| compound | symmetry | method | remark | result |
|---|---|---|---|---|
| monoclinic Rb$_{3}$Ce$_{2}$PuSe$_{6}$ (rubidium cerium plutonium selenide) | C2/m | r2SCAN+rVV10 | - | magnetization 0.21 T |
| tetragonal CrTiTaO$_{6}$ (chromium titanium tantalum oxide) | P4$_{2}$nm | r2SCAN+U | - | zz component of the Cr electric-field-gradient tensor in its principal axis system 0.44 ×10²¹ V/m²; asymmetry parameter η of the Cr EFG tensor 0.49; magnitude of the Cr quadrupole coupling constant 1.58 MHz; highest zero-field quadrupole resonance frequency of the Cr nuclei 0.821 MHz; zz component of the Ti electric-field-gradient tensor in its principal axis system -1.63 ×10²¹ V/m²; asymmetry parameter η of the Ti EFG tensor 0.79 |
| monoclinic C$_{17}$H$_{18}$O$_{2}$ | P2$_{1}$ | r2SCAN+rVV10 | - | ΔH$_{f}$ -0.1 eV per atom |
| La4Ag3Ga | P4/mmm | r2SCAN meta-GGA | metallic, and in good metals electrons carry most of the heat | K/μ 2.88; v$_{l}$ 3.34 km s⁻¹; transverse speed of sound 1.63 km s⁻¹; average sound velocity 1.83 km s⁻¹; Θ$_{D}$ 180 K; theoretical minimum κ$_{L}$ 0.40 W/m·K |
| LaCu2Al2 | I4/mmm | r2SCAN meta-GGA | - | calculated VBM–CBM gap 0.0 eV |
| Ra3YbNb2O9 | P-3m1 | r2SCAN meta-GGA | - | site-projected magnetic moment of Yb 0.37 μB; site-projected magnetic moment of Nb -0.08 μB |
| monoclinic C$_{12}$H$_{8}$CdN$_{8}$ | C2/c | r2SCAN+rVV10 | - | pressure coefficient of the band gap dE_g/dP 52.1 meV/GPa; calculated slope of E$_{g}$ versus the natural logarithm of volume -0.86 eV; calculated direct band gap deformation potential ∂E$_{g}$,dir/∂ln V -0.97 eV; K 16.5 GPa |
| rhombohedral Na$_{2}$LiNpI$_{6}$ (sodium lithium neptunium iodide) | R3 | r2SCAN+rVV10 | - | magnetization 0.13 T |
| SrScPd2Al | I-4m2 | r2SCAN meta-GGA | - | spectral position of the reflectivity minimum 410 nm; reflectivity at the dip 41 % |
| tetragonal LaRuAsF | P4/nmm | r2SCAN meta-GGA | - | slope of ln(magnetic moment) vs. ln(volume) 3.14; K 114 GPa |
| tetragonal intermetallic BaAg$_{3}$Sn | I4mm | r2SCAN meta-GGA | - | lightness in the CIE L*a*b* color space 81; CIELAB red-green coordinate a* 1; CIE 1976 b* coordinate -1; CIE 1976 a,b chroma 1 |
| cubic intermetallic Zr$_{6}$Co$_{16}$Al$_{7}$ | Fm$\bar{3}$m | r2SCAN meta-GGA | - | ΔH$_{f}$ -0.4 eV per atom |